Simulation summary

[transition-state theory on r²SCAN+rVV10 with PBEsol's prefactor] single Ru adatom at a type-A step edge (square microfacet) of Pd(111) (remark: this method missed its lab check on barriers; the adatom is metastable, as it's lower once it enters or rearranges the surface; the slab's magnetism may be an artefact; only a scale, as the barrier is under 3 kT): terrace site-to-site jump frequency per path at 100 °C = 1.9e+11 s⁻¹, terrace site-to-site jump frequency per path at 250 °C = 3.9e+11 s⁻¹, terrace site-to-site jump frequency per path at 400 °C = 5.9e+11 s⁻¹